Relaxed structures from a DFT study of WO2Cl2 adsorbed on Si-terminated tetragonal WSi2(112) precovered with 4.0 N(CH3)2 per nm²

They can include metastable forms and reference structures, such as a clean host or a free molecule. Learned potentials proposed many of the starting structures, and made any amorphous part.

A slab (C10Cl2H30N5O2Si60W25), relaxed in rev-vdW-DF2 with the first 48 atoms held:
134
Lattice="12.8777 0 0 -3.2607 9.6582 0 0 0 30" pbc="T T F"
Si 3.079 3.092 6
Si 9.518 3.092 6
Si -0.154 6.311 6
Si 6.285 6.311 6
Si 3.051 9.531 6
Si 9.49 9.531 6
Si 5.51 2.3 6.67
Si 11.949 2.3 6.67
Si 2.276 5.519 6.67
Si 8.715 5.519 6.67
Si -0.957 8.739 6.67
Si 5.482 8.739 6.67
W 1.479 1.485 7.321
W 7.918 1.485 7.321
W 4.685 4.705 7.321
W 11.124 4.705 7.321
W 1.451 7.924 7.321
W 7.89 7.924 7.321
Si 3.887 0.671 7.973
Si 10.326 0.671 7.973
Si 0.654 3.89 7.973
Si 7.093 3.89 7.973
Si 3.86 7.109 7.973
Si 10.299 7.109 7.973
Si 3.085 3.098 8.643
Si 9.524 3.098 8.643
Si -0.148 6.317 8.643
Si 6.29 6.317 8.643
Si 3.057 9.537 8.643
Si 9.496 9.537 8.643
W 5.493 2.283 9.294
W 11.932 2.283 9.294
W 2.26 5.503 9.294
W 8.699 5.503 9.294
W -0.973 8.722 9.294
W 5.465 8.722 9.294
Si 1.462 1.468 9.946
Si 7.901 1.468 9.946
Si 4.668 4.688 9.946
Si 11.107 4.688 9.946
Si 1.435 7.907 9.946
Si 7.874 7.907 9.946
Si 3.893 0.676 10.616
Si 10.332 0.676 10.616
Si 0.66 3.896 10.616
Si 7.099 3.896 10.616
Si 3.866 7.115 10.616
Si 10.304 7.115 10.616
W 3.083 3.095 11.257
W 9.511 3.102 11.26
W -0.169 6.314 11.288
W 6.297 6.295 11.258
W 3.048 9.54 11.28
W 9.5 9.509 11.297
Si 11.956 2.291 11.893
Si 2.279 5.515 11.884
Si 8.685 5.509 11.874
Si -0.97 8.747 11.887
Si 5.479 8.747 11.888
Si 5.516 2.3 11.992
Si 7.896 1.483 12.735
Si 11.123 4.668 12.707
Si 1.472 7.902 12.714
Si 7.861 7.892 12.729
Si 1.455 1.447 12.822
Si 4.691 4.671 12.755
W 3.895 0.699 13.136
W 10.342 0.668 13.142
W 0.674 3.903 13.149
W 3.887 7.133 13.139
W 7.142 3.929 13.237
W 10.342 7.139 13.224
Si 9.573 2.993 13.811
Si 3.069 3.074 13.841
Si 6.274 6.289 13.834
Si -0.138 6.204 13.912
Si 3.137 9.463 13.878
Si 9.409 9.504 13.921
Si 8.996 5.329 14.4
Si -0.532 8.608 14.445
Si 2.493 5.474 14.482
Si 12.095 2.239 14.575
Si 5.724 8.646 14.566
Si 5.25 1.557 15.055
N 6.371 3.072 15.288
H 4.789 4.492 15.621
H 8.06 1.825 15.68
W 10.327 7.298 15.812
O 9.302 5.584 16.007
O -1.086 8.53 16.039
C 5.654 4.069 16.142
C 7.501 2.635 16.162
N 2.3 5.584 16.198
H 2.587 7.665 16.201
N 12.038 2.23 16.322
N 5.577 8.624 16.304
H 8.163 3.49 16.36
H 1.812 3.567 16.436
H 6.359 4.872 16.404
H 9.823 0.808 16.514
H 2.875 1.814 16.477
H 10.422 3.594 16.494
H 4.752 6.688 16.478
H 0.84 0.968 16.559
N 4.827 1.078 16.673
C 2.096 6.891 16.805
H 1.02 7.13 16.889
Cl 8.595 8.283 16.878
C 1.743 4.507 16.992
C 9.285 0.076 17.129
H 7.113 2.29 17.131
C 11.101 3.001 17.119
H 5.31 3.589 17.076
C 5.258 7.444 17.092
H 3.297 9.618 17.108
C 0.155 1.582 17.157
H 0.682 4.692 17.229
C 3.542 1.421 17.253
H 6.178 7.005 17.526
C 5.676 0.372 17.615
H 8.441 0.57 17.639
H 3.062 0.527 17.689
H 0.741 2.321 17.732
Cl -1.414 6.296 17.672
H 10.504 2.341 17.778
H -1.245 3.714 17.768
H 2.523 6.907 17.823
H 12.543 0.922 17.894
H 2.3 4.401 17.943
H 4.59 7.71 17.93
H 6.707 9.386 17.923
H 3.64 2.19 18.048
H 1.852 9.195 18.068
H 6.014 1.022 18.45

A slab (C10Cl2H30N5O2Si60W25), relaxed in rev-vdW-DF2 with the first 48 atoms held:
134
Lattice="12.8777 0 0 -3.2607 9.6582 0 0 0 30" pbc="T T F"
Si 3.079 3.092 6
Si 9.518 3.092 6
Si -0.154 6.311 6
Si 6.285 6.311 6
Si 3.051 9.531 6
Si 9.49 9.531 6
Si 5.51 2.3 6.67
Si 11.949 2.3 6.67
Si 2.276 5.519 6.67
Si 8.715 5.519 6.67
Si -0.957 8.739 6.67
Si 5.482 8.739 6.67
W 1.479 1.485 7.321
W 7.918 1.485 7.321
W 4.685 4.705 7.321
W 11.124 4.705 7.321
W 1.451 7.924 7.321
W 7.89 7.924 7.321
Si 3.887 0.671 7.973
Si 10.326 0.671 7.973
Si 0.654 3.89 7.973
Si 7.093 3.89 7.973
Si 3.86 7.109 7.973
Si 10.299 7.109 7.973
Si 3.085 3.098 8.643
Si 9.524 3.098 8.643
Si -0.148 6.317 8.643
Si 6.29 6.317 8.643
Si 3.057 9.537 8.643
Si 9.496 9.537 8.643
W 5.493 2.283 9.294
W 11.932 2.283 9.294
W 2.26 5.503 9.294
W 8.699 5.503 9.294
W -0.973 8.722 9.294
W 5.465 8.722 9.294
Si 1.462 1.468 9.946
Si 7.901 1.468 9.946
Si 4.668 4.688 9.946
Si 11.107 4.688 9.946
Si 1.435 7.907 9.946
Si 7.874 7.907 9.946
Si 3.893 0.676 10.616
Si 10.332 0.676 10.616
Si 0.66 3.896 10.616
Si 7.099 3.896 10.616
Si 3.866 7.115 10.616
Si 10.304 7.115 10.616
W 3.083 3.09 11.263
W 9.512 3.104 11.271
W -0.168 6.323 11.27
W 6.304 6.296 11.258
W 3.046 9.544 11.281
W 9.492 9.505 11.272
Si 11.97 2.28 11.894
Si 2.28 5.514 11.881
Si 8.698 5.496 11.879
Si 5.474 8.749 11.881
Si -0.984 8.753 11.906
Si 5.506 2.292 12.001
Si 7.903 1.486 12.732
Si 4.679 4.663 12.743
Si 11.125 4.685 12.7
Si 1.484 7.93 12.668
Si 7.858 7.905 12.72
Si 1.447 1.446 12.869
W 10.332 0.674 13.147
W 0.67 3.908 13.137
W 3.884 7.13 13.127
W 3.892 0.698 13.163
W 7.136 3.916 13.239
W 10.321 7.134 13.278
Si 9.538 3.054 13.825
Si -0.069 6.228 13.849
Si 6.248 6.298 13.818
Si 3.056 3.08 13.856
Si 3.148 9.452 13.876
Si 9.399 9.587 13.888
Si 8.687 5.532 14.448
Si 2.495 5.46 14.508
Si -0.506 8.579 14.5
Si 5.716 8.631 14.546
Si 11.857 2.531 14.568
Si 5.262 1.494 15.09
N 6.376 3.021 15.294
H 4.81 4.451 15.607
H 8.077 1.792 15.688
W 10.361 7.151 15.796
H 1.171 2.265 16.05
H 2.331 7.804 15.99
C 5.662 4.02 16.143
O 8.963 5.782 16.086
O -1.045 8.38 16.094
C 7.52 2.611 16.158
N 2.45 5.711 16.23
N 11.976 2.379 16.298
H 8.175 3.479 16.318
N 5.619 8.538 16.284
H 6.369 4.815 16.416
H 9.841 0.715 16.477
H 2.88 1.555 16.532
H 4.82 6.595 16.453
Cl -1.028 5.554 16.604
N 4.89 1.005 16.724
C 2.134 7.032 16.749
C 0.421 2.153 16.846
H 10.015 2.845 16.916
H 2.686 3.727 16.863
Cl 8.947 8.604 16.881
C 5.393 7.322 17.044
H 7.158 2.292 17.145
H 5.305 3.539 17.072
H 1.075 7.103 17.059
C 6.088 9.629 17.11
H 6.684 0.002 17.184
H 0.52 1.141 17.275
C 3.579 1.229 17.307
C 11 2.62 17.339
C 2.506 4.722 17.28
H 6.356 6.872 17.358
H 0.637 2.887 17.639
H 2.763 7.242 17.628
H 3.179 0.296 17.74
C 5.797 0.408 17.686
H 8.53 0.454 17.673
H 1.568 4.701 17.865
H 6.818 9.271 17.853
H 10.919 1.752 18.017
H 11.299 3.487 17.955
H 3.329 4.958 17.986
H 4.819 7.547 17.96
H 3.614 1.997 18.108
H 2.025 9.235 18.202
H 6.117 1.121 18.475

A slab (C10Cl2H30N5O2Si60W25), relaxed in rev-vdW-DF2 with the first 48 atoms held:
134
Lattice="12.8777 0 0 -3.2607 9.6582 0 0 0 30" pbc="T T F"
Si 3.079 3.092 6
Si 9.518 3.092 6
Si -0.154 6.311 6
Si 6.285 6.311 6
Si 3.051 9.531 6
Si 9.49 9.531 6
Si 5.51 2.3 6.67
Si 11.949 2.3 6.67
Si 2.276 5.519 6.67
Si 8.715 5.519 6.67
Si -0.957 8.739 6.67
Si 5.482 8.739 6.67
W 1.479 1.485 7.321
W 7.918 1.485 7.321
W 4.685 4.705 7.321
W 11.124 4.705 7.321
W 1.451 7.924 7.321
W 7.89 7.924 7.321
Si 3.887 0.671 7.973
Si 10.326 0.671 7.973
Si 0.654 3.89 7.973
Si 7.093 3.89 7.973
Si 3.86 7.109 7.973
Si 10.299 7.109 7.973
Si 3.085 3.098 8.643
Si 9.524 3.098 8.643
Si -0.148 6.317 8.643
Si 6.29 6.317 8.643
Si 3.057 9.537 8.643
Si 9.496 9.537 8.643
W 5.493 2.283 9.294
W 11.932 2.283 9.294
W 2.26 5.503 9.294
W 8.699 5.503 9.294
W -0.973 8.722 9.294
W 5.465 8.722 9.294
Si 1.462 1.468 9.946
Si 7.901 1.468 9.946
Si 4.668 4.688 9.946
Si 11.107 4.688 9.946
Si 1.435 7.907 9.946
Si 7.874 7.907 9.946
Si 3.893 0.676 10.616
Si 10.332 0.676 10.616
Si 0.66 3.896 10.616
Si 7.099 3.896 10.616
Si 3.866 7.115 10.616
Si 10.304 7.115 10.616
W 3.082 3.091 11.263
W 9.511 3.104 11.271
W -0.169 6.323 11.27
W 6.303 6.296 11.258
W 3.046 9.544 11.281
W 9.492 9.505 11.272
Si 11.969 2.28 11.894
Si 2.279 5.514 11.881
Si 8.697 5.496 11.879
Si 5.474 8.75 11.881
Si -0.985 8.753 11.905
Si 5.505 2.292 12
Si 7.901 1.486 12.733
Si 4.678 4.664 12.743
Si 11.124 4.685 12.7
Si 1.484 7.931 12.669
Si 7.857 7.906 12.72
Si 1.447 1.446 12.87
W 10.332 0.674 13.147
W 0.669 3.909 13.138
W 3.883 7.13 13.127
W 3.892 0.698 13.161
W 7.135 3.916 13.239
W 10.32 7.134 13.278
Si 9.537 3.053 13.825
Si -0.071 6.229 13.85
Si 6.248 6.298 13.818
Si 3.055 3.081 13.856
Si 3.147 9.453 13.876
Si 9.399 9.588 13.887
Si 8.69 5.528 14.449
Si 2.49 5.465 14.508
Si -0.508 8.58 14.498
Si 5.714 8.63 14.547
Si 11.853 2.536 14.569
Si 5.256 1.497 15.089
N 6.368 3.023 15.294
H 4.802 4.454 15.603
H 8.071 1.797 15.692
W 10.359 7.154 15.796
H 2.35 7.814 15.99
H 1.154 2.276 16.073
C 5.652 4.022 16.141
O 8.966 5.782 16.087
O -1.049 8.386 16.092
C 7.511 2.614 16.161
N 2.445 5.72 16.229
N 11.959 2.387 16.3
H 8.163 3.484 16.323
N 5.615 8.535 16.284
H 6.359 4.817 16.417
H 9.835 0.712 16.479
H 2.869 1.566 16.514
H 4.816 6.592 16.453
Cl -1.022 5.562 16.603
N 4.875 1.012 16.722
C 2.136 7.043 16.746
C 0.398 2.167 16.863
H 9.989 2.844 16.896
H 2.664 3.734 16.864
Cl 8.943 8.609 16.876
H 1.074 7.125 17.042
C 5.388 7.319 17.044
H 7.147 2.293 17.147
H 5.292 3.542 17.068
C 6.08 9.626 17.111
H 6.668 0.013 17.2
H 0.493 1.157 17.297
C 3.561 1.241 17.296
C 10.971 2.631 17.33
C 2.49 4.731 17.279
H 6.35 6.871 17.361
H 2.756 7.247 17.632
H 3.155 0.31 17.729
C 5.775 0.418 17.692
H 8.521 0.451 17.671
H 0.606 2.906 17.654
H 11.257 3.506 17.94
H 1.549 4.716 17.86
H 6.809 9.269 17.856
H 10.892 1.769 18.015
H 3.311 4.96 17.989
H 4.812 7.545 17.959
H 3.592 2.012 18.094
H 2 9.246 18.207
H 6.087 1.135 18.482

A slab (C10Cl2H30N5O2Si60W25), relaxed in rev-vdW-DF2 with the first 48 atoms held:
134
Lattice="12.8777 0 0 -3.2607 9.6582 0 0 0 30" pbc="T T F"
Si 3.079 3.092 6
Si 9.518 3.092 6
Si -0.154 6.311 6
Si 6.285 6.311 6
Si 3.051 9.531 6
Si 9.49 9.531 6
Si 5.51 2.3 6.67
Si 11.949 2.3 6.67
Si 2.276 5.519 6.67
Si 8.715 5.519 6.67
Si -0.957 8.739 6.67
Si 5.482 8.739 6.67
W 1.479 1.485 7.321
W 7.918 1.485 7.321
W 4.685 4.705 7.321
W 11.124 4.705 7.321
W 1.451 7.924 7.321
W 7.89 7.924 7.321
Si 3.887 0.671 7.973
Si 10.326 0.671 7.973
Si 0.654 3.89 7.973
Si 7.093 3.89 7.973
Si 3.86 7.109 7.973
Si 10.299 7.109 7.973
Si 3.085 3.098 8.643
Si 9.524 3.098 8.643
Si -0.148 6.317 8.643
Si 6.29 6.317 8.643
Si 3.057 9.537 8.643
Si 9.496 9.537 8.643
W 5.493 2.283 9.294
W 11.932 2.283 9.294
W 2.26 5.503 9.294
W 8.699 5.503 9.294
W -0.973 8.722 9.294
W 5.465 8.722 9.294
Si 1.462 1.468 9.946
Si 7.901 1.468 9.946
Si 4.668 4.688 9.946
Si 11.107 4.688 9.946
Si 1.435 7.907 9.946
Si 7.874 7.907 9.946
Si 3.893 0.676 10.616
Si 10.332 0.676 10.616
Si 0.66 3.896 10.616
Si 7.099 3.896 10.616
Si 3.866 7.115 10.616
Si 10.304 7.115 10.616
W 3.081 3.09 11.264
W 9.512 3.105 11.272
W -0.169 6.322 11.271
W 6.303 6.296 11.258
W 3.046 9.543 11.281
W 9.493 9.506 11.273
Si 11.968 2.281 11.895
Si 2.279 5.513 11.881
Si 8.692 5.5 11.878
Si 5.475 8.749 11.881
Si -0.983 8.75 11.905
Si 5.506 2.291 12
Si 7.9 1.486 12.732
Si 11.13 4.681 12.694
Si 1.484 7.931 12.671
Si 7.858 7.902 12.728
Si 4.678 4.664 12.751
Si 1.453 1.45 12.851
W 10.332 0.673 13.144
W 0.671 3.907 13.144
W 3.883 7.13 13.128
W 3.891 0.697 13.16
W 7.134 3.918 13.239
W 10.322 7.129 13.278
Si 9.552 3.04 13.825
Si 6.256 6.295 13.822
Si 3.055 3.08 13.858
Si -0.069 6.231 13.852
Si 3.147 9.454 13.877
Si 9.403 9.585 13.878
Si 8.766 5.445 14.444
Si 2.482 5.478 14.502
Si -0.518 8.589 14.502
Si 5.725 8.626 14.547
Si 11.884 2.491 14.586
Si 5.257 1.503 15.084
N 6.365 3.03 15.291
H 4.796 4.46 15.607
H 8.068 1.803 15.685
W 10.367 7.129 15.79
H 2.445 7.81 16.027
C 5.649 4.028 16.141
O 9.045 5.689 16.082
O -1.072 8.397 16.095
H 1.008 1.55 16.163
C 7.504 2.614 16.16
N 2.437 5.713 16.225
N 11.93 2.298 16.323
H 8.153 3.482 16.337
N 5.622 8.558 16.286
H 6.356 4.824 16.413
H 9.824 0.753 16.469
H 2.902 1.692 16.527
H 4.837 6.61 16.473
Cl -0.952 5.574 16.569
N 4.874 1.024 16.718
H 2.523 3.704 16.792
C 2.174 7.037 16.762
Cl 8.87 8.507 16.837
C 0.313 1.915 16.931
H 10.047 3.084 16.867
H 1.108 7.163 17.029
C 9.338 0.004 17.104
H 7.134 2.281 17.14
H 5.293 3.548 17.07
C 5.405 7.346 17.057
C 2.389 4.691 17.242
H 3.387 9.649 17.19
C 3.572 1.298 17.298
C 10.971 2.716 17.326
H 6.371 6.905 17.373
H 0.769 2.76 17.47
H 3.115 0.375 17.697
C 5.76 0.402 17.683
H 8.512 0.476 17.665
H 0.161 1.096 17.655
H 2.775 7.195 17.671
H 1.428 4.708 17.791
H 11.378 3.535 17.943
H 6.812 9.321 17.852
H 10.735 1.883 18.012
H 3.197 4.847 17.987
H 4.83 7.575 17.972
H 3.64 2.04 18.12
H 1.97 9.232 18.187
H 6.08 1.105 18.482

A slab (C10Cl2H30N5O2Si60W25), relaxed in rev-vdW-DF2 with the first 48 atoms held:
134
Lattice="12.8777 0 0 -3.2607 9.6582 0 0 0 30" pbc="T T F"
Si 3.079 3.092 6
Si 9.518 3.092 6
Si -0.154 6.311 6
Si 6.285 6.311 6
Si 3.051 9.531 6
Si 9.49 9.531 6
Si 5.51 2.3 6.67
Si 11.949 2.3 6.67
Si 2.276 5.519 6.67
Si 8.715 5.519 6.67
Si -0.957 8.739 6.67
Si 5.482 8.739 6.67
W 1.479 1.485 7.321
W 7.918 1.485 7.321
W 4.685 4.705 7.321
W 11.124 4.705 7.321
W 1.451 7.924 7.321
W 7.89 7.924 7.321
Si 3.887 0.671 7.973
Si 10.326 0.671 7.973
Si 0.654 3.89 7.973
Si 7.093 3.89 7.973
Si 3.86 7.109 7.973
Si 10.299 7.109 7.973
Si 3.085 3.098 8.643
Si 9.524 3.098 8.643
Si -0.148 6.317 8.643
Si 6.29 6.317 8.643
Si 3.057 9.537 8.643
Si 9.496 9.537 8.643
W 5.493 2.283 9.294
W 11.932 2.283 9.294
W 2.26 5.503 9.294
W 8.699 5.503 9.294
W -0.973 8.722 9.294
W 5.465 8.722 9.294
Si 1.462 1.468 9.946
Si 7.901 1.468 9.946
Si 4.668 4.688 9.946
Si 11.107 4.688 9.946
Si 1.435 7.907 9.946
Si 7.874 7.907 9.946
Si 3.893 0.676 10.616
Si 10.332 0.676 10.616
Si 0.66 3.896 10.616
Si 7.099 3.896 10.616
Si 3.866 7.115 10.616
Si 10.304 7.115 10.616
W 3.082 3.09 11.263
W 9.511 3.104 11.271
W -0.169 6.323 11.27
W 6.303 6.296 11.258
W 3.046 9.544 11.281
W 9.492 9.505 11.272
Si 11.97 2.279 11.894
Si 2.279 5.514 11.88
Si 8.696 5.497 11.878
Si 5.474 8.75 11.881
Si -0.984 8.753 11.905
Si 5.505 2.292 12.001
Si 7.901 1.487 12.732
Si 4.678 4.664 12.744
Si 11.126 4.684 12.698
Si 1.484 7.931 12.669
Si 7.858 7.905 12.721
Si 1.447 1.445 12.869
W 10.332 0.674 13.146
W 0.67 3.908 13.138
W 3.883 7.13 13.127
W 3.892 0.698 13.162
W 7.134 3.917 13.239
W 10.322 7.132 13.279
Si 9.539 3.052 13.825
Si -0.068 6.23 13.85
Si 6.248 6.298 13.818
Si 3.055 3.08 13.857
Si 3.148 9.453 13.876
Si 9.398 9.586 13.887
Si 8.706 5.512 14.447
Si 2.488 5.466 14.505
Si -0.511 8.582 14.499
Si 5.719 8.629 14.546
Si 11.857 2.531 14.57
Si 5.26 1.495 15.09
N 6.369 3.024 15.294
H 4.8 4.452 15.603
H 8.073 1.8 15.693
W 10.364 7.146 15.796
H 2.357 7.815 15.99
H 1.154 2.204 16.062
C 5.651 4.022 16.141
O 8.98 5.763 16.085
O -1.051 8.385 16.095
C 7.513 2.617 16.162
N 2.447 5.72 16.226
N 11.963 2.373 16.3
H 8.164 3.487 16.323
N 5.621 8.54 16.283
H 6.357 4.818 16.416
H 9.84 0.719 16.473
H 2.879 1.573 16.529
H 4.818 6.599 16.455
Cl -1.01 5.559 16.602
N 4.883 1.008 16.724
C 2.141 7.043 16.744
C 0.4 2.128 16.858
H 10.002 2.858 16.904
H 2.644 3.731 16.852
Cl 8.936 8.581 16.885
H 1.079 7.127 17.04
C 5.39 7.326 17.046
H 7.148 2.296 17.147
H 5.292 3.541 17.068
C 6.089 9.632 17.107
H 6.677 0.007 17.195
H 0.472 1.123 17.308
C 3.575 1.242 17.306
C 10.983 2.633 17.334
C 2.475 4.726 17.272
H 6.351 6.876 17.366
H 0.631 2.873 17.636
H 2.76 7.244 17.631
H 3.165 0.312 17.738
C 5.787 0.411 17.69
H 8.531 0.457 17.671
H 1.529 4.717 17.845
H 6.821 9.277 17.85
H 11.285 3.504 17.942
H 10.894 1.772 18.021
H 3.292 4.946 17.989
H 4.813 7.555 17.959
H 3.614 2.011 18.106
H 2.013 9.239 18.205
H 6.101 1.126 18.481

A slab (C10Cl2H30N5O2Si60W25), relaxed in rev-vdW-DF2 with the first 48 atoms held:
134
Lattice="12.8777 0 0 -3.2607 9.6582 0 0 0 30" pbc="T T F"
Si 3.079 3.092 6
Si 9.518 3.092 6
Si -0.154 6.311 6
Si 6.285 6.311 6
Si 3.051 9.531 6
Si 9.49 9.531 6
Si 5.51 2.3 6.67
Si 11.949 2.3 6.67
Si 2.276 5.519 6.67
Si 8.715 5.519 6.67
Si -0.957 8.739 6.67
Si 5.482 8.739 6.67
W 1.479 1.485 7.321
W 7.918 1.485 7.321
W 4.685 4.705 7.321
W 11.124 4.705 7.321
W 1.451 7.924 7.321
W 7.89 7.924 7.321
Si 3.887 0.671 7.973
Si 10.326 0.671 7.973
Si 0.654 3.89 7.973
Si 7.093 3.89 7.973
Si 3.86 7.109 7.973
Si 10.299 7.109 7.973
Si 3.085 3.098 8.643
Si 9.524 3.098 8.643
Si -0.148 6.317 8.643
Si 6.29 6.317 8.643
Si 3.057 9.537 8.643
Si 9.496 9.537 8.643
W 5.493 2.283 9.294
W 11.932 2.283 9.294
W 2.26 5.503 9.294
W 8.699 5.503 9.294
W -0.973 8.722 9.294
W 5.465 8.722 9.294
Si 1.462 1.468 9.946
Si 7.901 1.468 9.946
Si 4.668 4.688 9.946
Si 11.107 4.688 9.946
Si 1.435 7.907 9.946
Si 7.874 7.907 9.946
Si 3.893 0.676 10.616
Si 10.332 0.676 10.616
Si 0.66 3.896 10.616
Si 7.099 3.896 10.616
Si 3.866 7.115 10.616
Si 10.304 7.115 10.616
W 3.05 9.537 11.245
W 3.085 3.095 11.254
W 9.517 3.1 11.27
W -0.149 6.317 11.262
W 6.288 6.31 11.254
W 9.496 9.536 11.265
Si 5.515 2.302 11.868
Si 11.942 2.306 11.89
Si 2.284 5.512 11.882
Si 8.708 5.529 11.889
Si -0.966 8.739 11.882
Si 5.493 8.741 11.878
Si 1.462 1.459 12.767
Si 7.894 1.464 12.78
Si 4.645 4.689 12.78
Si 11.11 4.678 12.794
Si 1.427 7.9 12.759
Si 7.857 7.889 12.829
W 10.336 0.685 13.149
W 0.681 3.91 13.145
W 3.882 7.146 13.137
W 3.908 0.69 13.161
W 7.112 3.919 13.166
W 10.33 7.133 13.168
Si 3.007 9.501 13.832
Si 9.52 3.05 13.877
Si 3.013 3.067 13.874
Si -0.168 6.256 13.866
Si 6.233 6.282 13.865
Si 9.457 9.482 13.865
Si 5.498 2.382 14.332
Si -0.708 2.201 14.522
Si 8.857 5.504 14.524
Si 2.298 5.679 14.498
Si -0.8 8.703 14.523
Si 5.432 8.895 14.517
N 2.439 5.49 16.226
H 4.525 5.83 16.225
N 5.246 9.04 16.237
N 12.119 2.224 16.269
H 11.06 4.057 16.321
N 8.598 5.545 16.252
H 8.773 7.651 16.298
N -0.697 8.645 16.253
H 10.245 0.553 16.391
H 3.76 0.718 16.366
H 3.399 8.018 16.386
H 0.425 0.498 16.541
H 8.204 3.485 16.506
H 0.424 4.998 16.547
H -1.811 6.861 16.475
H 4.036 4.211 16.806
C 3.761 5.289 16.802
C 8.3 6.835 16.866
H 7.205 7.024 16.877
C 9.418 0.195 17.02
C 11.373 3.239 16.988
H 1.572 3.711 17.004
C 7.959 4.452 16.968
H 6.852 4.553 16.966
C 1.409 4.81 16.991
C 4.073 8.638 16.994
C 0.107 9.584 17.019
C -0.103 1.261 17.133
C -1.256 7.589 17.083
H 3.512 9.529 17.34
H 8.893 1.077 17.442
H 10.462 2.816 17.454
H 0.962 9.067 17.498
H -0.453 7.055 17.625
H 2.766 0.394 17.82
H 12.052 0.75 17.799
H 0.644 1.761 17.782
H -0.89 3.677 17.795
H 3.784 5.646 17.846
H -1.946 8.003 17.842
H 8.672 6.859 17.904
H 4.364 8.058 17.889
H 6.573 9.278 17.87
H 8.304 4.443 18.016
H 1.401 5.168 18.034
O 10.343 5.589 19.456
O -0.052 4.622 20.264
Cl 10.328 2.516 20.571
W 11.148 4.631 20.633
Cl 10.824 5.527 22.687

A slab (C10H30N5Si60W24), relaxed in rev-vdW-DF2 with the first 48 atoms held:
129
Lattice="12.8777 0 0 -3.2607 9.6582 0 0 0 30" pbc="T T F"
Si 3.079 3.092 6
Si 9.518 3.092 6
Si -0.154 6.311 6
Si 6.285 6.311 6
Si 3.051 9.531 6
Si 9.49 9.531 6
Si 5.51 2.3 6.67
Si 11.949 2.3 6.67
Si 2.276 5.519 6.67
Si 8.715 5.519 6.67
Si -0.957 8.739 6.67
Si 5.482 8.739 6.67
W 1.479 1.485 7.321
W 7.918 1.485 7.321
W 4.685 4.705 7.321
W 11.124 4.705 7.321
W 1.451 7.924 7.321
W 7.89 7.924 7.321
Si 3.887 0.671 7.973
Si 10.326 0.671 7.973
Si 0.654 3.89 7.973
Si 7.093 3.89 7.973
Si 3.86 7.109 7.973
Si 10.299 7.109 7.973
Si 3.085 3.098 8.643
Si 9.524 3.098 8.643
Si -0.148 6.317 8.643
Si 6.29 6.317 8.643
Si 3.057 9.537 8.643
Si 9.496 9.537 8.643
W 5.493 2.283 9.294
W 11.932 2.283 9.294
W 2.26 5.503 9.294
W 8.699 5.503 9.294
W -0.973 8.722 9.294
W 5.465 8.722 9.294
Si 1.462 1.468 9.946
Si 7.901 1.468 9.946
Si 4.668 4.688 9.946
Si 11.107 4.688 9.946
Si 1.435 7.907 9.946
Si 7.874 7.907 9.946
Si 3.893 0.676 10.616
Si 10.332 0.676 10.616
Si 0.66 3.896 10.616
Si 7.099 3.896 10.616
Si 3.866 7.115 10.616
Si 10.304 7.115 10.616
W 3.087 3.088 11.264
W 9.508 3.099 11.259
W -0.161 6.318 11.273
W 6.297 6.292 11.253
W 3.042 9.541 11.287
W 9.494 9.525 11.275
Si 11.946 2.302 11.879
Si 2.276 5.525 11.88
Si 8.698 5.503 11.88
Si -0.979 8.735 11.854
Si 5.485 8.745 11.873
Si 5.51 2.286 11.978
Si 7.912 1.486 12.735
Si 4.69 4.666 12.749
Si 11.115 4.68 12.746
Si 1.462 7.895 12.744
Si 1.454 1.465 12.772
Si 7.867 7.885 12.76
W 10.346 0.672 13.136
W 0.672 3.91 13.131
W 3.894 7.134 13.141
W 3.881 0.7 13.184
W 10.318 7.138 13.191
W 7.139 3.915 13.256
Si 9.582 3.011 13.828
Si 3.05 3.078 13.849
Si 6.263 6.278 13.822
Si -0.138 6.21 13.891
Si 3.145 9.448 13.875
Si 9.451 9.499 13.876
Si -0.735 8.597 14.298
Si 8.888 5.457 14.358
Si -0.68 2.202 14.514
Si 2.529 5.434 14.482
Si 5.729 8.64 14.515
Si 5.321 1.525 15.062
N 6.422 3.034 15.339
H 4.83 4.443 15.632
H 8.116 1.782 15.75
C 7.571 2.623 16.201
C 5.687 4.03 16.175
H 11.192 4.193 16.198
N 2.396 5.507 16.227
H 2.219 7.603 16.2
N -0.728 2.313 16.264
H 8.252 3.481 16.319
N 5.729 8.596 16.259
H 10.224 0.635 16.389
H 2.822 1.387 16.364
H 6.379 4.846 16.433
H 4.607 6.82 16.441
H 2.376 3.43 16.533
H 0.294 0.511 16.648
N 4.873 1.026 16.679
C 1.931 6.744 16.825
C 11.418 3.385 16.912
H 0.823 6.753 16.934
C 6.555 9.501 17.033
C 3.492 0.948 17.113
H 5.329 3.554 17.106
C 2.127 4.357 17.064
C 5.228 7.49 17.051
H 6.745 0.174 17.186
C -0.102 1.386 17.186
H 7.216 2.34 17.203
H 10.461 3.024 17.344
H -0.089 9.552 17.258
H 1.063 4.305 17.358
H 6.065 6.905 17.485
H 7.403 8.959 17.497
C 5.777 0.419 17.646
H 0.736 1.863 17.73
H -0.874 3.825 17.741
H 2.37 6.875 17.831
H 9.234 0.31 17.854
H 12.057 1.025 17.945
H 4.617 7.858 17.897
H 2.735 4.401 17.99
H 2.081 9.138 18.03
H 3.348 1.478 18.076
H 5.953 1.075 18.523
